Relaxed structures from a DFT study of interstitial C near the interface of amorphous HfO2 on amorphous InGaZn4O7

They can include metastable forms and reference structures, such as a clean host or a free molecule. Learned potentials proposed many of the starting structures, and made any amorphous part.

A periodic cell (CGa11Hf40In11O157Zn44, charge +2), relaxed in r2SCAN:
264
Lattice="11 0 0 0 11 0 0 0 26.5684" pbc="T T T"
O 4.498 8.677 0.211
O 0.156 7.266 0.601
O 2.981 6.545 0.666
O 6.586 8.69 0.85
In 1.481 2.433 0.914
Zn 1.992 8.23 0.944
O 9.503 9.487 0.891
Zn 10.928 10.846 0.989
Zn 7.598 6.707 1.122
C 5.373 8.4 1.135
O 1.78 10.052 1.204
O 6.171 5.443 1.272
O 1.344 4.45 1.429
O 5.296 10.998 1.357
Zn 5.638 1.894 1.48
In 7.69 10.506 1.66
Zn 4.356 5.716 1.948
O 10.755 1.565 2.014
Zn 3.409 10.875 2.045
O 4.997 7.856 2.211
Zn 10.112 7.999 2.246
O 7.581 1.439 2.481
O 2.626 1.672 2.508
O 5.107 3.439 2.489
O 8.811 4.072 2.679
Zn 6.837 4.268 2.738
O 8.45 7.158 2.729
Ga 9.189 2.303 2.833
Zn 1.401 5.196 3.169
O 3.376 5.564 3.618
O 7.059 9.845 3.633
Zn 0.925 1.781 3.699
O 0.077 6.507 3.655
In 3.619 3.149 3.83
Zn 5.483 8.729 3.909
O 10.299 9.168 3.939
O 4.144 10.297 3.905
In 8.996 5.68 4.134
Zn 5.903 0.383 4.268
O 1.616 3.538 4.343
O 9.947 1.845 4.534
O 2.246 8.275 4.54
O 7.015 4.883 4.604
Ga 0.43 7.928 4.786
Zn 8.349 8.861 4.762
Zn 10.235 10.934 4.787
O 5.031 2.045 4.99
Ga 3.359 6.792 5.024
O 1.357 0.271 5.073
Ga 2.801 9.983 5.136
O 5.055 7.521 5.394
Zn 6.362 3.365 5.54
O 8.221 7.186 5.684
Zn 0.967 4.631 5.877
O 9.999 4.945 5.875
Zn 9.564 3.035 6.142
Zn 6.517 6.155 6.103
O 8.945 10.316 6.124
O 6.073 10.836 6.267
O 2.363 5.966 6.385
Ga 1.233 1.352 6.633
O 0.095 7.863 6.583
O 7.774 2.395 6.727
Zn 4.707 1.225 6.754
Zn 5.358 9.038 6.824
O 3.418 9.582 6.84
Ga 7.724 0.475 6.923
O 0.484 2.995 6.922
O 5.377 4.606 6.884
In 9.444 6.565 7.347
O 2.882 1.141 7.41
Zn 10.328 9.537 7.458
O 0.074 0.351 7.664
Zn 3.72 5.171 7.662
Zn 1.645 7.337 7.929
O 7.708 5.465 8.014
O 6.314 8.243 8.296
In 6.634 3.615 8.426
Ga 2.673 10.414 8.44
O 5.257 2.001 8.47
O 7.68 0.225 8.728
Zn 0.674 3.906 8.714
O 10.942 5.741 8.693
O 9.413 8.372 8.772
O 1.362 9.112 8.777
O 3.385 6.859 8.909
O 2.627 4.102 8.957
Zn 3.334 2.3 9.199
Ga 0.242 0.957 9.413
Zn 4.612 8.297 9.439
Zn 5.748 0.521 9.615
In 6.766 6.418 9.616
O 4.196 10.204 9.578
O 2.039 0.732 9.811
O 10.7 2.637 9.796
In 7.712 9.319 9.793
O 5.35 4.878 10.024
Zn 8.283 1.344 10.412
O 7.397 3.117 10.425
Ga 10.357 5.958 10.441
In 10.954 9.005 10.4
O 10.086 10.936 10.371
In 3.314 5.47 10.532
O 6.071 7.997 10.823
O 8.5 6.142 10.854
O 4.09 2.076 11.032
O 0.593 7.153 11.081
O 6.92 10.985 11.091
Zn 5.602 3.325 11.363
O 8.959 8.898 11.515
In 3.337 10.981 11.512
Zn 8.472 4.282 11.617
O 10.467 4.582 11.692
Zn 10.801 2.647 11.756
O 1.586 9.8 11.927
O 2.29 4.584 12.138
O 3.743 6.886 12.133
Zn 2.107 7.964 12.184
O 9.106 1.638 12.291
Zn 9.385 10.672 12.25
Zn 2.776 2.658 12.413
Zn 8.335 7.39 12.532
Ga 5.201 7.964 12.539
O 4.714 9.741 12.581
Zn 6.378 10.8 12.934
O 1.032 1.839 12.98
Zn 0.581 5.468 13.076
O 5.16 4.012 13.162
O 6.568 7.053 13.403
O 3.735 0.956 13.454
O 8.211 4.142 13.555
Zn 3.518 5.131 13.63
Zn 1.047 10.89 13.684
O 6.562 1.63 13.779
Ga 8.286 2.307 13.847
O 1.393 7.149 13.786
Zn 6.503 5.109 13.939
O 9.568 6.689 13.88
O 10.21 10.01 13.875
Zn 10.754 8.162 14.308
O 7.148 9.612 14.291
O 2.976 3.216 14.434
O 10.944 4.296 14.644
Zn 4.084 10.277 14.592
Hf 4.827 2.242 14.672
O 4.518 8.238 14.754
O 2.183 9.762 14.886
Hf 1.143 2.714 14.976
O 9.315 1.56 15.182
Hf 9.289 5.285 15.329
O 3.119 5.787 15.429
Hf 2.578 7.744 15.412
Hf 8.736 10.36 15.354
Hf 6.506 7.866 15.509
O 0.971 0.893 15.627
O 7.264 5.917 15.596
O 4.768 0.702 16.023
O 5.131 3.788 16.036
O 8.47 8.37 16.099
O 8.205 3.795 16.239
O 0.639 7.992 16.159
O 7.531 0.492 16.539
O 10.227 10.043 16.628
O 1.835 3.331 16.821
Hf 1.299 10.298 16.856
O 5.384 6.574 17.017
O 5.884 9.109 17.021
Hf 3.402 4.632 17.07
O 9.815 6.051 17.134
Hf 8.737 2.089 17.201
O 2.887 8.788 17.201
Hf 6.593 4.739 17.347
Hf 10.073 8.07 17.431
Hf 5.846 0.073 17.65
O 1.951 0.694 18.105
O 10.259 3.533 18.063
Hf 4.464 7.946 18.168
O 10.153 1.06 18.3
O 7.245 2.88 18.324
O 2.956 6.218 18.282
Hf 0.92 2.31 18.5
O 4.883 4.278 18.49
O 0.296 9.424 18.652
O 7.68 5.864 18.762
O 8.732 8.68 18.909
O 7.494 0.291 19.001
O 4.732 9.884 18.978
O 5.081 1.5 19.212
O 2.313 3.788 19.244
Hf 9.572 5.114 19.156
O 0.307 6.883 19.351
Hf 9.367 10.619 19.54
O 5.601 7.391 19.822
Hf 1.877 5.704 20.01
Hf 4.18 3.226 20.055
Hf 7.646 7.617 20.203
Hf 7.204 1.995 20.275
O 8.637 3.655 20.372
Hf 1.05 8.77 20.351
O 0.63 2.004 20.525
O 2.764 7.593 20.581
O 2.392 10.302 20.596
Hf 4.347 10.974 20.557
O 10.954 4.685 20.722
O 8.973 1.127 20.837
O 9.008 6.41 20.906
O 5.889 3.423 21.096
O 10.88 10.357 21.054
O 3.331 1.671 21.212
O 3.59 5.056 21.155
O 8.368 9.518 21.302
O 6.172 0.51 21.412
Hf 10.001 2.743 21.538
Hf 4.675 7.389 21.641
Hf 1.573 0.724 21.832
O 4.734 9.428 21.883
O 6.737 7.932 22.107
O 10.921 8.028 22.103
O 1.389 6.012 22.33
Hf 10.25 5.884 22.392
Hf 6.682 9.985 22.584
O 7.862 2.551 22.668
O 5.69 5.912 22.721
Hf 9.896 9.922 22.843
Hf 6.533 4.092 22.92
O 10.816 1.159 22.954
O 1.756 3.326 23.001
Hf 2.966 4.764 23.076
O 1.62 9.774 23.061
O 10.29 3.954 23.175
O 8.266 5.53 23.391
O 3.508 7.268 23.359
Hf 1.482 7.781 23.486
O 8.265 10.916 23.529
O 4.609 3.554 23.62
O 2.294 1.053 23.817
O 8.793 8.343 23.864
Hf 7.112 7.095 24.071
O 5.688 0.755 24.237
Hf 0.493 2.519 24.48
O 6.037 8.959 24.459
Hf 7.771 1.56 24.585
O 10.997 6.773 24.559
Hf 3.951 2.019 24.809
O 10.803 9.664 24.778
O 7.146 3.618 24.924
Zn 9.086 4.221 24.851
O 2.523 5.636 24.915
O 9.515 2.16 25.102
Hf 1.803 10.512 25.061
O 5.617 6.22 25.316
O 2.26 8.477 25.334
Hf 3.88 7.105 25.408
O 2.309 2.969 25.641
O 10.884 4.188 25.706
Hf 9.821 8.135 25.671
O 3.645 0.108 25.752
Hf 5.579 10.443 25.818
O 8.24 6.906 25.906
O 0.718 0.946 26.035
O 7.362 0.304 26.243
Zn 5.909 4.387 26.221
O 5.035 2.642 26.35
Hf 1.075 5.581 26.366

A periodic cell (CGa11Hf40In11O157Zn44, charge +2), relaxed in r2SCAN:
264
Lattice="11 0 0 0 11 0 0 0 26.5684" pbc="T T T"
O 4.468 8.674 0.283
O 0.109 7.269 0.629
O 2.957 6.549 0.666
O 6.578 8.685 0.847
In 1.451 2.47 0.893
O 9.466 9.472 0.934
Zn 7.561 6.67 1.042
Zn 1.955 8.23 0.964
Zn 10.889 10.859 0.977
O 1.751 10.071 1.117
C 5.369 8.396 1.185
O 6.148 5.419 1.262
O 5.312 0.003 1.375
O 1.302 4.478 1.427
Zn 5.666 1.9 1.494
In 7.652 10.524 1.687
Zn 4.315 5.644 1.899
O 10.744 1.579 2.002
Zn 3.377 10.89 2.032
O 5.048 7.853 2.271
Zn 9.963 8.015 2.292
O 7.604 1.492 2.389
O 2.589 1.705 2.47
O 5.085 3.453 2.484
O 8.804 4.114 2.662
Zn 6.823 4.263 2.744
Ga 9.19 2.338 2.8
O 8.19 7.145 2.791
Zn 1.386 5.211 3.173
O 3.359 5.564 3.568
O 10.993 6.535 3.587
Zn 0.922 1.805 3.687
Zn 6.466 7.861 3.715
O 7.133 9.763 3.655
In 3.626 3.076 3.837
O 3.961 10.491 3.884
O 10.282 9.181 3.953
In 9.005 5.653 4.162
Zn 5.753 0.063 4.297
O 1.634 3.553 4.347
O 9.933 1.89 4.511
O 2.252 8.259 4.456
O 7.019 4.893 4.618
Ga 0.441 7.922 4.744
Zn 10.258 10.981 4.769
Ga 3.469 6.836 4.908
O 5.074 1.994 4.963
Zn 8.44 8.986 4.967
O 1.302 0.269 5.078
Ga 2.767 9.963 5.115
O 5.221 7.454 5.279
Zn 6.369 3.329 5.502
O 8.257 7.205 5.668
Zn 1.035 4.658 5.896
O 10.051 4.961 5.879
Zn 9.596 3.048 6.146
Zn 6.557 6.088 6.223
O 9.013 10.406 6.183
O 2.458 6.032 6.309
O 6.079 10.787 6.299
Ga 1.248 1.351 6.634
O 0.158 7.885 6.554
Zn 4.746 1.246 6.731
O 7.787 2.412 6.735
Zn 5.376 8.951 6.713
O 3.349 9.395 6.822
Ga 7.714 0.504 6.941
O 0.526 3.006 6.911
O 5.364 4.523 6.882
O 2.917 1.053 7.349
In 9.493 6.575 7.358
Zn 10.422 9.555 7.484
Zn 3.721 5.171 7.628
O 0.096 0.384 7.691
Zn 1.94 7.593 7.672
O 7.669 5.495 7.957
O 6.337 8.235 8.258
In 6.63 3.604 8.425
Ga 2.709 10.432 8.431
O 5.254 1.983 8.473
O 7.692 0.239 8.741
Zn 0.661 3.878 8.725
O 10.776 5.6 8.729
O 9.444 8.379 8.746
O 1.378 9.155 8.757
O 2.625 4.105 8.931
O 3.443 6.878 8.861
Zn 3.361 2.319 9.212
Ga 0.272 0.946 9.447
Zn 4.66 8.316 9.403
Zn 5.766 0.515 9.627
In 6.766 6.41 9.613
O 4.215 10.208 9.567
O 2.082 0.765 9.801
O 10.698 2.613 9.828
In 7.737 9.314 9.775
O 5.341 4.879 10.017
Zn 8.296 1.349 10.419
O 7.395 3.118 10.421
In 10.975 8.965 10.386
O 10.12 10.901 10.378
In 3.29 5.497 10.497
Ga 10.338 5.922 10.468
O 6.091 8.007 10.804
O 8.476 6.123 10.87
O 4.107 2.079 11.046
O 0.613 7.112 11.057
O 6.943 10.971 11.097
Zn 5.6 3.345 11.366
O 8.974 8.868 11.499
In 3.348 10.982 11.513
Zn 8.457 4.269 11.637
O 10.451 4.568 11.738
Zn 10.796 2.639 11.783
O 1.597 9.794 11.911
O 2.297 4.587 12.119
O 3.748 6.887 12.113
Zn 2.111 7.96 12.181
Zn 9.39 10.647 12.238
O 9.104 1.621 12.296
Zn 2.777 2.661 12.41
Zn 8.329 7.382 12.536
Ga 5.21 7.962 12.512
O 4.721 9.735 12.573
Zn 6.383 10.793 12.935
O 1.04 1.83 12.99
Zn 0.593 5.46 13.086
O 5.164 4.012 13.167
O 6.559 7.05 13.401
O 3.735 0.944 13.46
O 8.205 4.129 13.572
Zn 3.523 5.133 13.615
Zn 1.046 10.886 13.684
O 6.559 1.621 13.783
O 1.393 7.149 13.78
Ga 8.283 2.294 13.852
O 9.561 6.687 13.888
O 10.21 10.004 13.872
Zn 6.499 5.106 13.956
Zn 10.751 8.156 14.313
O 7.15 9.605 14.292
O 2.978 3.215 14.426
Zn 4.082 10.271 14.596
Hf 4.826 2.237 14.675
O 10.95 4.295 14.659
O 4.514 8.246 14.765
O 2.175 9.76 14.887
Hf 1.151 2.713 14.986
O 9.313 1.553 15.187
Hf 9.289 5.28 15.335
O 3.119 5.785 15.419
Hf 2.576 7.742 15.412
Hf 8.737 10.356 15.357
Hf 6.502 7.866 15.509
O 0.972 0.896 15.642
O 7.263 5.918 15.602
O 4.767 0.7 16.029
O 5.132 3.785 16.035
O 8.466 8.37 16.106
O 0.638 7.978 16.16
O 8.204 3.795 16.25
O 7.531 0.482 16.546
O 10.233 10.036 16.623
O 1.849 3.329 16.828
Hf 1.301 10.296 16.863
O 5.37 6.563 17.019
O 5.885 9.101 17.03
Hf 3.407 4.64 17.068
O 9.811 6.047 17.14
Hf 8.736 2.084 17.206
O 2.884 8.783 17.203
Hf 6.591 4.734 17.354
Hf 10.071 8.068 17.433
Hf 5.843 0.068 17.656
O 1.952 0.688 18.118
O 10.259 3.526 18.068
Hf 4.46 7.941 18.171
O 10.149 1.051 18.303
O 7.24 2.869 18.326
O 2.953 6.214 18.292
Hf 0.919 2.304 18.506
O 4.878 4.271 18.493
O 0.295 9.419 18.654
O 7.673 5.857 18.762
O 8.732 8.675 18.913
O 7.485 0.28 19.01
O 4.719 9.881 18.978
O 5.075 1.494 19.218
Hf 9.563 5.109 19.157
O 2.304 3.781 19.26
O 0.306 6.88 19.362
Hf 9.36 10.614 19.549
O 5.598 7.394 19.828
Hf 1.873 5.697 20.021
Hf 4.172 3.218 20.059
Hf 7.641 7.627 20.214
Hf 7.196 1.988 20.279
O 8.63 3.651 20.375
Hf 1.039 8.761 20.358
O 0.623 1.994 20.528
O 2.754 7.586 20.599
O 2.384 10.29 20.621
Hf 4.338 10.967 20.563
O 10.946 4.682 20.725
O 8.967 1.124 20.838
O 9 6.408 20.904
O 5.883 3.417 21.096
O 10.869 10.347 21.062
O 3.325 1.663 21.219
O 3.587 5.051 21.17
O 8.359 9.513 21.309
O 6.164 0.503 21.417
Hf 9.994 2.738 21.54
Hf 4.668 7.382 21.647
Hf 1.565 0.719 21.846
O 4.727 9.423 21.888
O 6.728 7.933 22.12
O 10.913 8.012 22.113
O 1.385 5.998 22.341
Hf 10.244 5.879 22.387
Hf 6.667 9.989 22.604
O 7.856 2.542 22.668
O 5.688 5.907 22.73
Hf 6.531 4.082 22.918
Hf 9.897 9.914 22.858
O 10.806 1.159 22.957
O 1.753 3.307 22.986
Hf 2.959 4.746 23.089
O 1.563 9.77 23.091
O 10.288 3.95 23.175
O 8.264 5.525 23.384
O 3.514 7.284 23.37
Hf 1.488 7.77 23.491
O 8.264 10.915 23.529
O 4.608 3.541 23.623
O 2.288 1.035 23.832
O 8.783 8.341 23.875
Hf 7.1 7.084 24.064
O 5.687 0.72 24.235
Hf 0.489 2.517 24.475
O 6.005 8.931 24.482
Hf 7.764 1.548 24.595
O -0.001 6.787 24.579
Hf 3.949 1.999 24.812
Zn 9.083 4.216 24.849
O 10.764 9.696 24.827
O 7.142 3.612 24.92
O 2.519 5.653 24.913
O 9.506 2.164 25.103
Hf 1.785 10.509 25.104
O 5.612 6.216 25.327
O 2.243 8.47 25.343
Hf 3.882 7.125 25.421
O 2.318 2.975 25.625
O 10.89 4.188 25.701
Hf 9.815 8.143 25.684
O 3.643 0.101 25.768
Hf 5.573 10.424 25.843
O 8.256 6.87 25.889
O 0.699 0.972 26.035
O 7.366 0.277 26.235
Zn 5.886 4.368 26.201
O 5.042 2.616 26.351
Hf 1.053 5.611 26.359

A periodic cell (CGa11Hf40In11O157Zn44, charge +2), relaxed in r2SCAN:
264
Lattice="11 0 0 0 11 0 0 0 26.5684" pbc="T T T"
O 3.194 5.997 0.403
O 4.37 8.489 0.387
O 0.187 7.216 0.633
In 1.49 2.543 0.838
O 6.865 9.049 0.814
Zn 1.75 8.362 0.877
O 9.714 9.513 0.922
Zn 10.966 10.983 0.896
O 1.784 10.24 1.024
Zn 7.336 7.147 1.1
O 6.197 5.58 1.294
O 5.214 0.055 1.512
Zn 5.796 1.918 1.474
O 1.253 4.495 1.476
In 7.996 10.623 1.577
C 4.267 8.33 1.699
Zn 4.316 5.391 1.864
Zn 3.31 0.013 2.038
O 10.771 1.656 1.981
O 3.178 7.961 2.179
Zn 10.09 7.976 2.248
O 7.686 1.546 2.336
O 2.579 1.812 2.483
O 5.13 3.504 2.486
Zn 5.748 9.175 2.579
O 8.845 4.176 2.697
Zn 6.873 4.424 2.714
Ga 9.235 2.419 2.791
O 8.376 7.285 2.793
Zn 1.404 5.217 3.204
O 3.387 5.51 3.643
O 7.116 10.011 3.595
Zn 0.916 1.82 3.682
O 0.061 6.526 3.684
In 3.623 3.166 3.828
O 3.952 10.518 3.908
O 10.285 9.184 3.956
In 8.976 5.749 4.149
Zn 5.729 0.237 4.346
O 1.633 3.536 4.416
O 9.925 1.873 4.503
O 7.024 4.871 4.631
Zn 8.239 8.795 4.625
O 2.2 8.281 4.705
Ga 0.389 7.947 4.82
Zn 10.162 10.952 4.768
O 5.001 2.053 4.994
Ga 3.39 6.813 4.994
O 1.277 0.296 5.077
Ga 2.758 10.008 5.155
Zn 6.344 3.347 5.513
O 5.001 7.393 5.621
O 8.21 7.202 5.698
Zn 0.938 4.64 5.917
O 9.973 4.952 5.874
Zn 9.515 3.05 6.115
Zn 6.462 6.144 6.1
O 8.879 10.333 6.099
O 6.008 10.829 6.314
O 2.329 5.977 6.37
Ga 1.166 1.348 6.637
O 0.051 7.873 6.618
O 7.737 2.389 6.714
Zn 4.654 1.237 6.759
Zn 5.327 8.969 6.752
Ga 7.669 0.469 6.927
O 0.413 2.984 6.93
O 5.312 4.506 6.877
O 3.382 9.626 6.865
O 2.828 1.189 7.403
In 9.401 6.562 7.36
Zn 10.211 9.548 7.429
Zn 3.692 5.194 7.632
O 0.042 0.32 7.678
Zn 1.76 7.478 7.785
O 7.604 5.493 7.982
O 6.301 8.299 8.326
In 6.561 3.632 8.429
O 5.224 1.992 8.473
Ga 2.658 10.451 8.455
O 7.672 0.24 8.733
Zn 0.616 3.878 8.733
O 10.77 5.635 8.709
O 9.371 8.371 8.77
O 1.388 9.118 8.797
O 2.576 4.121 8.939
O 3.403 6.877 8.874
Zn 3.299 2.326 9.206
Ga 0.214 0.926 9.427
Zn 4.605 8.329 9.455
Zn 5.724 0.539 9.638
In 6.73 6.441 9.626
O 4.176 10.229 9.593
O 2.016 0.752 9.813
O 10.649 2.597 9.807
In 7.683 9.329 9.811
O 5.315 4.882 10
Zn 8.266 1.344 10.421
O 7.362 3.115 10.399
In 10.939 8.967 10.373
O 10.07 10.891 10.372
In 3.272 5.496 10.508
Ga 10.306 5.93 10.459
O 6.046 7.994 10.847
O 8.451 6.12 10.859
O 4.078 2.075 11.019
O 0.577 7.117 11.049
O 6.899 10.982 11.091
Zn 5.575 3.337 11.364
O 8.941 8.871 11.508
In 3.319 10.971 11.528
Zn 8.432 4.264 11.627
O 10.434 4.557 11.702
Zn 10.772 2.627 11.772
O 1.569 9.786 11.909
O 2.279 4.577 12.108
O 3.72 6.897 12.094
Zn 2.076 7.956 12.193
O 9.081 1.608 12.286
Zn 9.394 10.641 12.259
Zn 2.757 2.648 12.404
Zn 8.319 7.382 12.555
Ga 5.174 7.95 12.592
O 4.715 9.739 12.578
Zn 6.38 10.782 12.949
O 1.021 1.812 12.961
O 5.145 4.011 13.148
Zn 0.554 5.451 13.084
O 3.716 0.941 13.443
O 6.564 7.022 13.407
O 8.189 4.111 13.548
Zn 3.49 5.103 13.625
Zn 1.046 10.864 13.697
O 6.55 1.617 13.775
O 1.398 7.117 13.786
Ga 8.279 2.282 13.865
O 9.579 6.661 13.869
O 10.218 9.971 13.871
Zn 6.489 5.082 13.965
Zn 10.762 8.127 14.342
O 7.178 9.588 14.278
O 2.957 3.197 14.401
O 10.933 4.264 14.63
Zn 4.088 10.262 14.598
Hf 4.814 2.227 14.672
O 4.538 8.205 14.709
O 2.197 9.719 14.87
Hf 1.134 2.684 14.974
O 9.337 1.528 15.171
Hf 9.295 5.266 15.343
O 3.124 5.757 15.424
Hf 2.598 7.715 15.425
Hf 8.758 10.325 15.368
Hf 6.521 7.842 15.528
O 0.999 0.851 15.604
O 7.278 5.893 15.598
O 4.777 0.679 16.01
O 5.115 3.765 16.015
O 8.489 8.344 16.111
O 8.216 3.759 16.217
O 0.669 7.952 16.172
O 7.551 0.466 16.535
O 10.267 10.003 16.622
O 1.838 3.303 16.798
Hf 1.334 10.276 16.866
O 5.4 6.577 17.012
O 5.892 9.103 17.013
Hf 3.4 4.611 17.082
O 9.844 6.035 17.126
Hf 8.753 2.066 17.208
O 2.929 8.778 17.188
Hf 6.614 4.716 17.357
Hf 10.11 8.05 17.463
Hf 5.866 0.066 17.655
O 10.267 3.511 18.05
O 1.977 0.688 18.092
Hf 4.49 7.928 18.195
O 10.177 1.033 18.291
O 7.261 2.855 18.317
O 2.984 6.216 18.275
Hf 0.931 2.294 18.502
O 4.897 4.265 18.473
O 7.695 5.791 18.719
O 0.342 9.416 18.666
O 8.768 8.68 18.924
O 7.522 0.279 19.008
O 4.74 9.884 18.97
Hf 9.566 5.098 19.148
O 5.111 1.486 19.201
O 2.333 3.788 19.201
O 0.327 6.882 19.346
Hf 9.397 10.614 19.571
O 5.68 7.449 19.843
Hf 4.204 3.214 20.046
Hf 1.889 5.691 20.015
Hf 7.231 1.987 20.291
Hf 7.689 7.727 20.311
O 8.665 3.636 20.364
Hf 1.088 8.765 20.378
O 0.656 1.976 20.515
O 2.819 7.583 20.557
O 2.419 10.3 20.628
Hf 4.374 10.974 20.556
O 10.962 4.673 20.708
O 9.007 1.127 20.848
O 9.009 6.415 20.898
O 5.911 3.418 21.079
O 10.914 10.339 21.084
O 3.36 1.67 21.196
O 3.588 4.991 21.155
O 8.392 9.526 21.318
O 6.191 0.523 21.432
Hf 10.04 2.746 21.535
Hf 4.704 7.42 21.662
Hf 1.615 0.73 21.867
O 4.747 9.466 21.902
O 10.972 8.002 22.128
O 6.741 8.011 22.2
O 1.431 5.985 22.263
Hf 10.27 5.893 22.379
O 7.871 2.559 22.649
O 5.744 5.908 22.63
Hf 6.618 10.066 22.72
O 1.727 3.22 22.873
Hf 6.541 4.095 22.915
Hf 9.936 9.921 22.884
O 10.848 1.141 22.96
Hf 2.946 4.644 23.049
O 1.659 9.728 23.13
O 10.319 3.962 23.172
O 8.312 5.541 23.397
O 3.604 7.385 23.375
Hf 1.557 7.703 23.514
O 4.629 3.487 23.6
O 8.308 10.92 23.559
O 2.383 1.024 23.846
O 8.836 8.349 23.874
Hf 7.151 7.093 24.089
O 5.766 0.622 24.245
Hf 0.535 2.51 24.452
Hf 7.789 1.578 24.591
O 10.989 6.751 24.566
O 5.997 8.881 24.579
O 2.423 5.765 24.685
Hf 4.075 1.927 24.846
Zn 9.139 4.22 24.845
O 10.804 9.713 24.838
O 7.186 3.627 24.918
O 9.549 2.168 25.089
Hf 1.865 10.486 25.111
O 5.668 6.127 25.23
Hf 3.958 7.061 25.428
O 2.213 8.392 25.418
O 2.415 3.032 25.567
O 10.979 4.148 25.705
Hf 9.848 8.114 25.657
O 3.748 0.022 25.775
O 8.248 6.942 25.938
O 0.78 1.036 25.983
Hf 5.68 10.283 26.047
Zn 5.993 4.429 26.243
O 7.343 0.463 26.29
Hf 1.165 5.578 26.325
O 5.121 2.656 26.374
